Calculated properties

crystal; symmetry; case; functional; remark; result
vanadium monoselenide (VSe); P6_3/mmc; -0.8% biaxial strain in the (0001) plane; LDA; not the ground state; "N(E) within ~0.2 eV of EF 1.209 states/eV per atom; mean Fermi speed 2.200 10⁵ m/s; spin polarization ratio near the Fermi energy 40.10 %; maximum local spin moment 1.809 Bohr magnetons; strain energy per atom 0.658 meV per atom; mean in-plane stress (negative in compression) -0.496 GPa"
Al2Pt2TaV; P-4m2; -; r2SCAN; doubtful: the gap is so narrow that the bands may be inverted; effective mass of electrons 0.20 m₀
AlGa3P2Sb2; C2; -; MS2; doubtful: it includes the strain energy of another functional's geometry; E_form -0.3 eV/atom
Al2Cu3Ni; Cmmm; -; r2SCAN; -; minimum optical phonon frequency ω_min at the Γ point (imaginary modes negative) 142.6 1/cm
AlInSi2O7; C2; -; PBEsol; -; volume per atom 11 A^3/atom
layered lithium niobite; -; -1% uniaxial strain along [11-20]; PET-OMat-S+D3(BJ) (machine-learned potential); -; "strain energy per atom 1.266 meV per atom; uniaxial stress (tension positive) -4.069 GPa"
BaBi2Mn2; I4/mmm; at 1.5 GPa; r2SCAN+rVV10; -; volume per atom 28 A^3/atom
Mo2Ga2C; P63/mmc; -; PBEsol; -; "elastic stiffness constant C33 374.7 GPa; elastic stiffness constant C44 85.22 GPa; νH 0.270; longitudinal acoustic velocity (polycrystalline average) 6.023 km/s; transverse acoustic velocity vT in polycrystalline form 3.383 km/s; ΘD (elastic) 463.4 K"